Task: estimate the PBEsol result for a thin (11-20)-oriented layer of Zn4RhIrSi2 (≈8 Å thick, Ir → Ru substitution at the outermost Ir sites).
Answer: nearest-neighbor distance averaged over all atoms 2.417 Å, height difference Δz between the highest and lowest atoms 6.095 Å and nearest-neighbour distance from a substitution site to the rest of the slab 2.239 Å

Task: estimate the MACE-MPA-0 (machine-learned potential) result for Si substituting for N (site 3 of 6) in In2Al2N3Sb in Pm (1 in 12).
Answer: substitution energy 2.7 eV

Task: estimate the PBEsol+DMFT result for rhombohedral NiRh4Si2 in R-3m.
Answer: largest screened d-shell local moment in the paramagnetic phase 0.343 μ_B, max. instantaneous d moment 1.191 μ_B and effective mass enhancement 1.517

Q: What does r2SCAN give for a neutral Al-on-Ta antisite (site 1 of 3) in Ta6CrAlC4 in P-6m2 (48-atom cell)?
A: The density of states within about 0.4 eV of the Fermi energy is 0.322 states/eV per atom.

Task: estimate the r2SCAN result for the (100) face of monoclinic NiBa2B2O6 in C2/m (12.3 Å thick film).
Answer: largest on-site spin moment 1.729 μ_B

Q: What does TASK give for a freestanding sheet of rhombohedral UNa2I6 in R-3 (layer count 1)?
A: The EA is 5.3 eV.

Task: estimate the r2SCAN result for the (010) face of orthorhombic Ti2HfSe in Cmcm (14.6 Å thick film).
Answer: density of states within about 0.2 eV of the Fermi energy 0.898 states/eV per atom

Task: estimate the optPBE-vdW result for the (11-20) surface of SrGe2 in R-3m (8.2 Å film) (remark: doubtful: the gap is so narrow that the bands may be crossed or inverted).
Answer: calculated lowest direct band-gap energy E_dir 0.107 eV

Task: estimate the r2SCAN result for the As_Sb defect (site 6 of 8) in triclinic Al3Ga3In2Sb8 in P1 (substituted fraction x = 1/16).
Answer: lattice parameter a 4.385 Å, cell parameter along the b axis 7.614 Å, unit-cell edge length c 15.11 Å, average of the 4 shortest interatomic distances from the doping site 2.570 Å and relative variation of the volume per atom -1.332 %

Q: What does MS-PBEl give for a neutral Zn vacancy (site 2 of 2) in MgHgZnS3 in P3m1 (48-atom cell) (remark: doubtful: the moment doesn't fit the electron count, so bands are partly filled on this k-mesh)?
A: The calculated widest DOS gap near the Fermi level E_F is 1.219 eV and the calculated E_LUMO − E_HOMO is 0.000 eV.

Q: What does r2SCAN give for the neutral V_Co defect in monoclinic Ni6CoMn in C2/m (32 atoms per supercell)?
A: The average nearest-neighbor outward relaxation at the defect site is -0.025 Å and the maximum atomic displacement in the host lattice is 0.042 Å.

Task: estimate the PBEsol result for hexagonal IrBa in P63/mmc.
Answer: density of states within about 0.4 eV of the Fermi energy 1.198 states/eV per atom